Computed values

- a-In–Ga–Zn–O with cation ratio In:Ga:Zn = 1:4:1, Ga atom (bonded to 5 O; 3.75 Å from the defect) at interstitial H (charge +1; as a hydroxyl; nearest metals Ga at 2.3 Å, Zn at 2.3 Å, Ga at 2.4 Å, Ga at 2.5 Å and In at 2.8 Å): r²SCAN (remark: such values missed their lab check; a learned potential made the glass) C_Q(⁷¹Ga) 13.2 MHz, EFG asymmetry parameter η 0.89
- amorphous In-Ga mixed oxide with a molar In-to-Ga ratio of 1:2, Ga atom (neighbours O at 1.82, 1.84, 1.85 and 1.87 Å; nearest metal Ga at 3.01 Å; 2.05 Å from the defect) at an O vacancy (charge +2; the missing O was bonded to 1 In and 2 Ga; nearest metals Ga at 2.0 Å, Ga at 2.1 Å, In at 2.2 Å, Ga at 3.3 Å and Ga at 3.5 Å): r²SCAN (remark: such values missed their lab check; a learned potential made the glass) C_Q(⁷¹Ga) 15.8 MHz, EFG asymmetry parameter η 0.44
- amorphous In-Ga mixed oxide with a molar In-to-Ga ratio of 1:5, Ga atom (bonded to 5 O; 3.77 Å from the defect) at interstitial H (charge +1; as a hydroxyl; nearest metals Ga at 2.3 Å, Ga at 2.6 Å, Ga at 2.8 Å, Ga at 2.8 Å and Ga at 2.8 Å): HSE06 on r2SCAN geometries (remark: such values missed their lab check; a learned potential made the glass; the sign means little, as η is near 1) C_Q(⁷¹Ga) -22.0 MHz
- amorphous Ga-Zn oxide (Ga:Zn = 5:1), Ga atom (bonded to 5 O; 3.61 Å from the defect) at interstitial H (charge +1; as a hydroxyl; nearest metals Ga at 2.4 Å, Ga at 2.4 Å, Ga at 2.8 Å, Ga at 3.0 Å and Ga at 3.1 Å): LAK on r2SCAN geometries (remark: such values missed their lab check; a learned potential made the glass) C_Q(⁷¹Ga) 21.2 MHz
- amorphous Ga-Zn mixed oxide with a molar Ga-to-Zn ratio of 2:1, Ga atom (bonded to 4 O; 3.80 Å from the defect) at an O vacancy (charge +2; the missing O was bonded to 2 Ga and 1 Zn; nearest metals Ga at 2.3 Å, Ga at 2.5 Å, Ga at 2.6 Å, Zn at 3.1 Å and Ga at 3.4 Å): HSE06 on r2SCAN geometries (remark: such values missed their lab check; a learned potential made the glass) C_Q(⁷¹Ga) -16.7 MHz
- amorphous-phase Ga$_2$O$_3$, Ga atom (neighbours O at 1.81, 1.85, 1.91 and 1.92 Å; nearest metal Ga at 2.91 Å; 3.85 Å from the defect) at an O vacancy (charge +2; the missing O was bonded to 3 Ga; nearest metals Ga at 1.9 Å, Ga at 2.4 Å, Ga at 2.7 Å, Ga at 3.0 Å and Ga at 3.2 Å): LAK on r2SCAN geometries (remark: such values missed their lab check; a learned potential made the glass) C_Q(⁷¹Ga) 26.8 MHz, EFG asymmetry parameter η 0.57